Computed values

formula	functional	remark	n-type barrier height [eV]	p-type barrier height [eV]	experiment
Cu/ZnO(10-10) Schottky junction	r2SCAN with HSE06 band edges	this method failed its lab check	0.34	2.16	Cu on ZnO: Schottky barrier for electrons 0.45 eV (300 K)